Simulation summary

With HSE06 + Boltzmann transport with a constant relaxation time, we obtain for C14 MgIr2 (r2SCAN-optimized geometry) (remark: the same calculation in r2SCAN missed its lab check on Hall coefficients for a constant mean free path) an ordinary weak-field Hall coefficient at 295 K (negative if electron-like) (field along a) of 1.79 ×10⁻¹⁰ m³/C, an ordinary weak-field Hall coefficient at 295 K (negative if electron-like) (field along c) of 3.80 ×10⁻¹⁰ m³/C and an ordinary weak-field Hall coefficient at 295 K (negative if electron-like) (averaged over directions) of 2.46 ×10⁻¹⁰ m³/C.
Calculations on Sr2Pt2Cd (space group Immm) (r2SCAN structure, axes a < b < c) with r2SCAN + Boltzmann transport with a constant mean free path (remark: this method missed its lab check) yield an apparent carrier density from the size of the mean Hall coefficient at 295 K of 6.96 ×10²² cm⁻³ and a Hall mobility at 295 K per nm of mean free path of 0.554 cm²/(V s).